| compound | case | functional | remark | result |
|---|---|---|---|---|
| fluorinated (0001) surface of wurtzite ZnO (5.6 bridging fluorine atoms per nm²) after exchanging 2.8 oxygen atoms per nm² for 2 fluorine atoms apiece | cell area 1.08 nm² | r2SCAN+rVV10 | a rebuilt layer, which a real surface needn't reach; from a provisional projection; the polar slab has an unscreened field | average per-bond F–Zn ICOHP of introduced fluorine (coordinated by 4 Zn, at least one exceeding its height by more than 0.6 Å) -0.88 eV; average ICOBI(F–Zn) (added F bound to 4 Zn, one or more of which sit over 0.6 Å above it) 0.09 |
| a (001) superlattice of rutile TiO2 and HfO2 | 1 and 1 cation planes in turn, stress-free, space group Cmm2, the ideal rutile cell's axes a ≤ b | PBEsol on r2SCAN+rVV10 geometries | not checked against measurements | ⟨Z*aa⟩ of O -2.85 e; average Born effective charge of O along the b axis -2.85 e; mean Born effective charge Z*cc of O -3.06 e |
| diamond (carbon) | Re_C defect, using elemental reference phases for the atomic chemical potentials | HSE06 | not converged with the cell's size; a hybrid suits this metal reservoir poorly; not checked against measurements | energy of formation for net charge -1 with the electron chemical potential at the VBM 15.72 eV |
| amorphous InGaZnO₄ with a low mass density of 5.24 g cm⁻³ | In atom (bonded to 5 O; to 6 O without the defect; 2.87 Å from the defect) at an O vacancy holding one H (charge -1; as H on metal; the missing O was bonded to 2 In and 1 Ga; nearest metals In at 1.6 Å, In at 2.0 Å, In at 2.9 Å, In at 3.5 Å and Ga at 3.5 Å) | r2SCAN | such values missed their lab check, which had only other elements; a learned potential made the glass; metals trap two of the electrons, and in HSE06 such forms are almost never as stable as charge +1 | ¹¹⁵In NMR quadrupolar coupling parameter C_Q 405 MHz; quadrupolar asymmetry parameter ηQ 0.61 |